crystal  symmetry  system  theory  remark  result
Co2Cu3Fe3  Pm  -  EAM (force field)  -  bulk elastic modulus 135 GPa
AgAuK2Te2  P-6m2  -  MGGAC  -  theoretical bandgap energy 0.34 eV
Al3CuRu  I4mm  -  MS2  -  V/N 13.5 Å³ per atom
Ru3CuAl4  Pmmm  -  r²SCAN  -  density ρ 7.485 g/cm^3; mean nearest-neighbour (NN) spacing 2.519 Å; unit-cell edge length a 3.056 Å; b-axis lattice constant 4.131 Å; cell parameter along the c axis 8.341 Å; ⟨d⟩ from the Ru site to its 14 NNs 2.752 Å
BaCuTe2  P4/nmm  +0.5% (001) biaxial strain  r²SCAN  -  unit-cell edge length a 4.934 Å; cell parameter along the c axis 10.28 Å; density ρ 6.051 g/cm^3; mean nearest-neighbour (NN) spacing 2.836 Å; minimum first-shell coordination distance d_min of Cu 2.551 Å; longest Cu–neighbour distance in the first coordination sphere 2.721 Å
Au2Bi3  P63/mmc  -  r²SCAN  -  elastic constant C33 95.78 GPa; elastic constant C44 5.24 GPa; Voigt-Reuss-Hill Poisson ratio ν_VRH 0.474; longitudinal wave velocity of the polycrystalline aggregate 2.560 km s⁻¹; polycrystalline shear wave velocity 0.571 km s⁻¹; Debye temperature derived from elastic moduli 64.34 K
Ca2HP  P4/nmm  -  HSE  -  formation energy -0.97 eV/atom
Ag3AsS4  Pmn21  -  MS-B86bl  doubtful  harmonic average of the effective mass of holes over crystal directions 0.633 m_0